Calculations on the reaction Mo(NMe2)4 → C8H23MoN4* + H* (by C-H scission; Mo(NMe2)4 = tetrakis(dimethylamido)molybdenum) at a full inhibitor layer of aniline (bound by aniline → C6H6N* + ½ H2; 2.7 per nm²) on bare tungsten(110) (1.48 nm² cell, gas at 10 Pa) with transition-state theory on r2SCAN+rVV10 (remark: not checked against measurements; the inhibitors move aside, over an unknown barrier; with estimated vibrations) yield an Arrhenius activation energy for reaction from the adsorbed state (250 °C) of 0.90 eV, a log10 of the first-order pre-exponential factor for reaction of the adsorbed species in s⁻¹ at 250 °C of 8.6, a log k (base 10, k in s⁻¹) for the surface reaction from the adsorbed state at 250 °C of -0.1, a log10 of the reverse rate constant in s⁻¹ at 250 °C of 5.7 and a log10 of the reactive uptake coefficient at 250 °C of -12.0.
Calculations on the reaction O-H* + MoCl5 → O-MoCl4* + HCl at a full inhibitor layer of acetylacetone (enol) (bound by Hacac + OH* → C5H7O2* + H2O; 3.6 per nm²), less one molecule per cell, on a-Al$_{2}$O$_{3}$ (7.2 OH/nm²) (1.11 nm² cell, gas at 10 Pa) with transition-state theory on optB88-vdW//r2SCAN+rVV10 (remark: not checked against measurements; from a constrained structure, not a true saddle; one patch of a glass that a learned potential made; the slab has a lower form; the top may be a constrained point on the way into the layer; with estimated vibrations) yield an Arrhenius activation energy for reaction from the adsorbed state (400 °C) of 0.38 eV, a log k (base 10, k in s⁻¹) for the surface reaction from the adsorbed state at 400 °C of 9.2 and a log10 of the reactive uptake coefficient at 400 °C of -1.6.
Calculations on the reaction [C4H9S]* + GaMe3 → Me* + [C4H9S]GaMe2 (GaMe3 = trimethylgallium) at a full inhibitor layer of butanethiol (bound by BuSH → C4H9S* + ½ H2; 5.6 per nm²), less one molecule per cell, on bare (100) face of TiN (1.78 nm² cell, gas at 10 Pa) with transition-state theory on r2SCAN+rVV10 (remark: not checked against measurements; from a constrained structure, not a true saddle; the products lie above the transition state; the reference layer relaxed to a lower form; the top may be a constrained point on the way into the layer; with estimated vibrations) yield an Arrhenius activation energy for reaction from the adsorbed state (250 °C) of 1.06 eV, a log10 of the first-order pre-exponential factor for reaction of the adsorbed species in s⁻¹ at 250 °C of 12.1, a log k (base 10, k in s⁻¹) for the surface reaction from the adsorbed state at 250 °C of 1.9 and a log10 of the reactive uptake coefficient at 250 °C of -14.1.
Calculations on the reaction Ru(CO)3(tmm·H)* + H2 → RuH(CO)3* + tmm·H2 on Si(100)-(2×1), with one H on each dimer atom, carrying the product of Si-H* + Ru(tmm)(CO)3 → Si-Ru(CO)3(tmm·H)* (1.18 nm² cell, gas at 10 Pa) with transition-state theory on optB88-vdW//r2SCAN+rVV10 (remark: not checked against measurements; the precursor's own reaction is doubtful) yield an Arrhenius activation energy for reaction from the adsorbed state (250 °C) of 1.19 eV, a log k (base 10, k in s⁻¹) for the surface reaction from the adsorbed state at 250 °C of -1.2, a log10 of the reverse rate constant in s⁻¹ at 250 °C of -0.2, an E$_{a}$ for desorption of the gaseous product (Arrhenius, 250 °C) of 0.98 eV, a log10 k in s⁻¹ for the product desorption step at 250 °C of 8.3 and a log10 of the reactive uptake coefficient at 250 °C of -13.4.
Calculations on the reaction Ru(tmm)(CO)3 → C7H5O3Ru* + H* (by C-H scission, and then H2O leaves to the gas; Ru(tmm)(CO)3 = tricarbonyl(trimethylenemethane)ruthenium) at a full inhibitor layer of 3-hexyne (bound by hexyne + H* → C6H11*; 2.8 per nm²) on native oxide of Co metal (wurtzite CoO(0001) model, 5.7 bridging OH groups per nm²) (1.40 nm² cell, gas at 10 Pa) with transition-state theory on r2SCAN+rVV10 (remark: not checked against measurements; an unconfirmed saddle; with estimated vibrations) yield an Arrhenius activation energy for reaction from the adsorbed state (250 °C) of 2.57 eV, a log10 of the first-order pre-exponential factor for reaction of the adsorbed species in s⁻¹ at 250 °C of 12.9, a log k (base 10, k in s⁻¹) for the surface reaction from the adsorbed state at 250 °C of -11.8, a log10 of the reverse rate constant in s⁻¹ at 250 °C of 11.9 and a log10 of the reactive uptake coefficient at 250 °C of -34.0.
With transition-state theory on rev-vdW-DF2//r2SCAN+rVV10, we obtain for the reaction [C4H6O2]H* + RuO4 → [C4H6O2]ORuO2(OH)* at a full inhibitor layer of butanoic acid (bound by nPrCOOH → C4H7O2* + ½ H2; 6.3 per nm²) on bare Ru(0001) (1.57 nm² cell, gas at 10 Pa) (remark: not checked against measurements; an unconfirmed saddle; the adsorbed precursor is ionized, so this holds only at about one per cell; with estimated vibrations) an Arrhenius activation energy for reaction from the adsorbed state (250 °C) of 1.30 eV and a log k (base 10, k in s⁻¹) for the surface reaction from the adsorbed state at 250 °C of -1.7.
With transition-state theory on optB88-vdW//r2SCAN+rVV10, we obtain for the reaction [C3H9O3Si]* + HfCl4 → Cl* + [C3H9O3Si]HfCl3* at a full inhibitor layer of trimethoxy(propyl)silane (bound by Si(nPr)(OMe)3 → SiC6H15O3* + ½ H2; 1.4 per nm²), less one molecule per cell, on bare cobalt(0001) (1.47 nm² cell, gas at 10 Pa) (remark: not checked against measurements; a higher saddle may lie on the way; from a constrained structure, not a true saddle; with estimated vibrations) an Arrhenius activation energy for reaction from the adsorbed state (250 °C) of 0.04 eV, a log k (base 10, k in s⁻¹) for the surface reaction from the adsorbed state at 250 °C of 12.7, a log10 of the reverse rate constant in s⁻¹ at 250 °C of 8.4 and a log10 of the reactive uptake coefficient at 250 °C of 0.0.
Calculations on the reaction AlHMe2 → AlMe2* + H* (AlHMe2 = hydridodimethylaluminium) at a full inhibitor layer of aniline (bound by aniline → C6H6N* + ½ H2; 5.4 per nm²) on bare copper(111) (1.48 nm² cell, gas at 10 Pa) with transition-state theory on r2SCAN+rVV10 (remark: not checked against measurements; a lower path may exist; an inhibitor lifts off the surface, over an unknown barrier; from a constrained structure, not a true saddle; includes a rearrangement of the surface; the inhibitors move aside, over an unknown barrier; the top may be a constrained point on the way into the layer; with estimated vibrations) yield an Arrhenius activation energy for reaction from the adsorbed state (250 °C) of 0.71 eV, a log10 of the first-order pre-exponential factor for reaction of the adsorbed species in s⁻¹ at 250 °C of 13.0, a log k (base 10, k in s⁻¹) for the surface reaction from the adsorbed state at 250 °C of 6.2 and a log10 of the reactive uptake coefficient at 250 °C of -6.6.
With transition-state theory on ωB97M-V//r2SCAN+rVV10, we obtain for the reaction O-H* + NiCp2 → O-Ni(C5H5)* + CpH (NiCp2 = bis(cyclopentadienyl)nickel) on methylated amorphous SiO$_{2}$ with 2.8 Si-CH$_{3}$/nm² and 1.4 OH/nm² (model of SiOCH) (1.45 nm² cell, gas at 10 Pa) (remark: r2SCAN+rVV10 missed its lab check on sticking probabilities; one patch of a glass that a learned potential made; the slab may have a lower form) an Arrhenius activation energy for reaction from the adsorbed state (250 °C) of 0.87 eV, a log k (base 10, k in s⁻¹) for the surface reaction from the adsorbed state at 250 °C of 3.5, a log10 of the reverse rate constant in s⁻¹ at 250 °C of 7.6 and a log10 of the reactive uptake coefficient at 250 °C of -7.4.
With transition-state theory on HSE06-D3(BJ)//r2SCAN+rVV10, we obtain for the reaction O-H* + Ru(EtCp)2 → O-Ru(EtCp)* + EtCpH (Ru(EtCp)2 = bis(ethylcyclopentadienyl)ruthenium) on (0001)-oriented wurtzite ZnO with a hydroxyl-terminated surface carrying 5.6 bridged OH groups/nm² (1.08 nm² cell, gas at 10 Pa) (remark: r2SCAN+rVV10 missed its lab check on sticking probabilities; a higher saddle may lie on the way; the polar slab has an unscreened field) an Arrhenius activation energy for reaction from the adsorbed state (250 °C) of 1.99 eV, a log k (base 10, k in s⁻¹) for the surface reaction from the adsorbed state at 250 °C of -6.7, a log10 of the reverse rate constant in s⁻¹ at 250 °C of 9.5 and a log10 of the reactive uptake coefficient at 250 °C of -14.4.
Calculations on the reaction F* + HfCp(NMe2)3 → NMe2* + Hf(C5H5)F(NMe2)2 (HfCp(NMe2)3 = (cyclopentadienyl)tris(dimethylamido)hafnium) on a-HfO$_{2}$ with 6.7 F/nm² (1.19 nm² cell, gas at 10 Pa) with transition-state theory on rev-vdW-DF2//r2SCAN+rVV10 (remark: this method missed its lab check on sticking probabilities; one patch of a glass that a learned potential made; the saddle may be that of another motion; the slab has a lower form) yield an Arrhenius activation energy for reaction from the adsorbed state (250 °C) of 0.75 eV, a log k (base 10, k in s⁻¹) for the surface reaction from the adsorbed state at 250 °C of 7.8, a log10 of the reverse rate constant in s⁻¹ at 250 °C of 9.3 and a log10 of the reactive uptake coefficient at 250 °C of -0.4.
With transition-state theory on HSE06-D3(BJ)//r2SCAN+rVV10, we obtain for the reaction C2H5O* + H2 → EtOH + H* at a full inhibitor layer of ethanol (bound by EtOH + OH* → C2H5O* + H2O; 3.4 per nm²) on amorphous WO$_{3}$ surface bearing 4.1 OH groups per square nanometer, a model of the native oxide on W metal (1.46 nm² cell, gas at 10 Pa) (remark: r2SCAN+rVV10 missed its lab check on layers' densities and losses; one patch of a glass that a learned potential made) an Arrhenius activation energy for reaction from the adsorbed state (250 °C) of 2.00 eV, a log k (base 10, k in s⁻¹) for the surface reaction from the adsorbed state at 250 °C of -9.0, a log10 of the reverse rate constant in s⁻¹ at 250 °C of 4.6 and a log10 of the reactive uptake coefficient at 250 °C of -21.4.
Calculations on the reaction MoCl5 → MoCl4* + Cl* at a full inhibitor layer of (dimethylamino)dimethyl(octyl)silane (bound by SiMe2(nOct)(NMe2) → SiC12H28N* + ½ H2; 2.6 per nm²) on bare molybdenum(110) (1.54 nm² cell, gas at 10 Pa) with transition-state theory on r2SCAN+rVV10 (remark: not checked against measurements; each molecule is taken to wait as the bound ion; from a constrained structure, not a true saddle; the adsorbed precursor is ionized, so this holds only at about one per cell; with estimated vibrations) yield an Arrhenius activation energy for reaction from the adsorbed state (400 °C) of 1.30 eV, a log10 of the first-order pre-exponential factor for reaction of the adsorbed species in s⁻¹ at 400 °C of 12.0, a log k (base 10, k in s⁻¹) for the surface reaction from the adsorbed state at 400 °C of 2.2 and a log10 of the site-normalised forward rate (s⁻¹) at 400 °C, reverse step neglected of 2.2.
Calculations on the reaction RuO4 → RuO3* + O* on bare rhodium(111) (0.99 nm² cell, gas at 10 Pa) with transition-state theory on r2SCAN+rVV10 (remark: this method missed its lab check on sticking probabilities; a bond of the adsorbed molecule is much longer than in the gas; a higher saddle may lie on the way; a lower path may exist; r2SCAN+rVV10's magnetism here may be an artefact) yield an Arrhenius activation energy for reaction from the adsorbed state (250 °C) of 0.06 eV, a log10 of the first-order pre-exponential factor for reaction of the adsorbed species in s⁻¹ at 250 °C of 12.7 and a log k (base 10, k in s⁻¹) for the surface reaction from the adsorbed state at 250 °C of 12.1.
Calculations on the reaction N-H* + Hf(NMe2)4 → N-Hf(NMe2)3* + HNMe2 (Hf(NMe2)4 = tetrakis(dimethylamido)hafnium) at a full inhibitor layer of benzoic acid (bound by PhCOOH + NH2* → C7H5O2* + NH3; 4.3 per nm²), less one molecule per cell, on a-Si$_{3}$N$_{4}$ with 4.3 NH$_{2}$/nm² and 4.3 NH/nm² (1.16 nm² cell, gas at 10 Pa) with transition-state theory on HSE06-D3(BJ)//r2SCAN+rVV10 (remark: not checked against measurements; a higher saddle may lie on the way; its edge-sharing tetrahedra may be unusually reactive; one patch of a glass that a learned potential made; the slab has a lower form; with estimated vibrations) yield an Arrhenius activation energy for reaction from the adsorbed state (250 °C) of 3.98 eV, a log k (base 10, k in s⁻¹) for the surface reaction from the adsorbed state at 250 °C of -29.7, a log10 of the reverse rate constant in s⁻¹ at 250 °C of 7.8 and a log10 of the reactive uptake coefficient at 250 °C of -42.0.
With transition-state theory on r2SCAN+rVV10, we obtain for the reaction C6H11* + H2 → C6H12 + H* at a full inhibitor layer of 3-hexyne (bound by hexyne + H* → C6H11*; 2.7 per nm²) on OH-terminated a-MoO$_{3}$ (4.1 OH/nm²) as a model for molybdenum native oxide (1.46 nm² cell, gas at 10 Pa) (remark: this method missed its lab check on layers' densities and losses; one patch of a glass that a learned potential made) an Arrhenius activation energy for reaction from the adsorbed state (250 °C) of 1.75 eV, a log10 of the first-order pre-exponential factor for reaction of the adsorbed species in s⁻¹ at 250 °C of 12.3, a log k (base 10, k in s⁻¹) for the surface reaction from the adsorbed state at 250 °C of -4.6 and a log10 of the reactive uptake coefficient at 250 °C of -18.0.